r2SCAN predicts that orthorhombic BaZn₅ in Cmcm has a plasma energy ħω_p along a of 3.4 eV, a b-axis plasma energy of 3.8 eV and an ωp (E ∥ c) of 4.5 eV.
r2SCAN predicts that hexagonal LaMgAg in P-62m has an EPC constant λ of 0.67, a relative contribution of the three lowest phonon branches to λ of 28 %, a SC transition temperature (Tc) of 2.1 K, a superconducting Tc from anisotropic theory of 2.2 K, a critical temperature Tc estimated with McMillan's equation of 2.4 K and a Tc (Allen-Dynes) of 2.4 K.
r2SCAN and r2SCAN+rVV10 gives orthorhombic Ba₂BiInS₅ in Cmc2₁ (remark: signs depend on the cell's orientation) a r51^el of 0.56 pm/V, a r33^el of -0.33 pm/V, a r42^el of -0.52 pm/V, a r23^el of -0.50 pm/V and a r13^el of 0.46 pm/V.
r2SCAN predicts that kröhnkite-type Na₂Cd(SeO₄)₂·2H₂O has an average frequency weighted by the Na partial VDOS of 150 cm-1, an average frequency weighted by the Cd partial VDOS of 119 cm-1, an average frequency weighted by the H partial VDOS of 1684 cm-1, an average frequency weighted by the Se partial VDOS of 331 cm-1 and an average frequency weighted by the O partial VDOS of 431 cm-1.
r2SCAN gives rhombohedral Sr₄RuO₆ in R-3c a dω/dP of the highest-frequency phonon of 5.0 cm-1/GPa, a −∂ln ν/∂ln V for the topmost phonon mode of 0.91, a lowest mode gamma of vibrations at 50 cm-1 or higher of 0.82 and a bulk modulus of 105 GPa.
r2SCAN gives monoclinic Ga₃SiCN₃ in Pm (at 300 K) a frequency at 50% cumulative lattice thermal conductivity for 100 nm grains of 156 cm-1 and a frequency at 90% cumulative lattice thermal conductivity for 100 nm grains of 304 cm-1.
r2SCAN gives δ-Ni₂Al₃ in P-3m1 a plasma frequency of 5.4 eV, an rms Fermi velocity of 0.79 ×10⁶ m/s, a logarithmic average phonon frequency ω_log of 28 meV, a coupling-weighted RMS phonon energy of 32 meV, an EPC constant λ × second moment of the phonon energy ⟨ω²⟩ of 140 meV² and an energy below which phonons contribute 50% of the EPC constant λ of 28 meV.
r2SCAN predicts that monoclinic Si(PO₄)(OH) in C2/c has a ν of the strongest IR band of 1120 cm-1, an absolute infrared intensity of the most intense band of 1090 km/mol, a ΣI_IR of 7440 km/mol and a highest polar LO phonon frequency of 3656 cm-1.